formula; symmetry; theory; result
trigonal SnGeS3; P-31m, no. 162; rev-vdW-DF2; density of states N(E) averaged over approximately EF ± 0.2 eV 0.455 states/eV per atom
trigonal Cd2SeTe; P3m1, no. 156; SG4; bulk modulus B0 45 GPa